Q: What does DD-r2SCAN give for a Cl_{N} center in wurtzite GaN [P6₃mc] (ground-state configuration in each charge state) (remark: not checked against measurements)?
A: The lowest diagonal component of the elastic dipole tensor in its principal axes, for charge state +2 and a Fermi level at the valence band edge (positive if it swells the crystal) is 14.5 eV, the middle principal elastic dipole moment at charge +2, Fermi level at VBM (sign convention: positive expands the crystal) is 20.7 eV and the elastic dipole tensor, max. principal value (q = +2, EF at VBM, > 0 for expansion) is 20.7 eV.

Task: estimate the RPBE on rescaled r2SCAN geometries result for a free-standing 2.34 nm thick (010) film of NiSi [Pnma] (14 atomic layers, 300 K, current along [100]) (remark: not checked against measurements).
Answer: Sharvin conductance per unit width 16.5 G₀/nm, ballistic conductance per unit area 0.537 ×10¹⁵ S/m², conductance per unit cross section relative to bulk in the ballistic limit 0.843 and conductivity normalised by its bulk value at the same constant τ 0.659

Q: What does LAK with a full core hole on r2SCAN geometries give for an O atom (of a hydroxyl; neighbours Zn at 2.12 Å (which has 4 O), In at 2.19 Å (5 O), In at 2.20 Å (6 O); H at 0.982 Å; 0.98 Å from the defect) at interstitial H (charge +1; as a hydroxyl; nearest metals In at 2.5 Å, In at 2.6 Å, Zn at 2.8 Å, In at 3.1 Å and Ga at 3.3 Å) in amorphous In-Ga-Zn oxide (In:Ga:Zn = 10:1:1) (remark: such values missed their lab check; a learned potential made the glass)?
A: The O K-edge XAS onset shift vs. the same atom in the defect-free structure is 2.49 eV and the O K-edge absorption centroid shift relative to the same atom without the defect is 0.88 eV.

Task: estimate the r2SCAN + defect scattering theory result for a Rh_{Ru} center in Ru [P6₃/mmc].
Answer: average residual resistivity per at.% over crystal directions, dilute limit 0.503 μΩ cm per at.%, a-axis residual resistivity per atomic percent in the dilute limit 0.547 μΩ cm per at.% and c-axis residual resistivity per atomic percent in the dilute limit 0.414 μΩ cm per at.%